DFT results

Crystal  Space group  Case  Functional  Remark  Result
diamond cubic Si  Fd-3m, No. 227  pair made of Bi at a substitutional site and the N interstitial (Bi_Si–N_i), charge +2, Cs symmetry, local vibrational mode: the highest of 3  r2SCAN meta-GGA  -  harmonic ¹⁴N → ¹⁵N isotope shift for the defect N atom -22.3 cm^-1; isotopic shift Δν in the harmonic approximation (³⁰Si relative to ²⁸Si at a site 1.71 Å from the N of the defect) -3.8 cm^-1
4H-SiC  -  pair made of C on the Si site and C on the Si site (CSi–CSi), 4H polytype, charge +2, C1 symmetry, local vibrational mode: the 3rd highest of 4 found about its light atoms  r2SCAN meta-GGA  the structure may be metastable in r2SCAN; the structure changed as it relaxed; further local modes may be missing; may lie within the host's longitudinal optical band  ¹²C→¹³C isotope shift of the harmonic frequency with both defect C atoms substituted -19.5 cm^-1